DFT results

compound & space group & functional & remark & alloy formation enthalpy from the Imm2 parent compounds Li5AgCu and Li5ZnCu [meV per atom] \\
\hline
monoclinic Li10ZnAgCu2 & C2, no. 5 & optPBE-vdW & doubtful: it includes the strain energy of another functional's geometry & -3.783 \\